V7Ge [#139]
functional: TM
remark: doubtful: it includes the strain energy of another functional's geometry
formation energy: -0.17 eV per atom

Ba3CaTeSe3 [Amm2]
functional: PBEsol
formation energy: -1.94 eV per atom

Sn2MgSb2 [#36]
functional: r²SCAN+SOC
remark: doubtful: it includes the strain energy of another functional's geometry
formation energy: -0.02 eV per atom

In2Ag4Au5 [#55]
functional: r2SCAN
formation energy: -0.09 eV per atom

W2Ba3O9 [#167]
functional: HSE06
remark: doubtful: it includes the strain energy of another functional's geometry
formation energy: -2.70 eV per atom

NiRb4O4 [#12]
functional: r2SCAN
formation energy: -1.20 eV per atom

Ga6TeSe2S3 [#156]
functional: rev-vdW-DF2
formation energy: -0.57 eV per atom

MoW5Ta [#42]
functional: PBEsol
formation energy: -0.04 eV per atom

Al4In4P6SbAs [#8]
functional: PET-MAD-S 1.6 (machine-learned potential)
formation energy: -0.44 eV per atom

RuTa8 [#139]
functional: BEEF-vdW
remark: doubtful: it includes the strain energy of another functional's geometry
formation energy: -0.12 eV per atom

NpOSe [#129]
functional: r2SCAN
remark: doubtful: it includes the strain energy of another functional's geometry
formation energy: -2.69 eV per atom

SnGeSi2O8 [#6]
functional: LDA
remark: doubtful: it includes the strain energy of another functional's geometry
formation energy: -2.48 eV per atom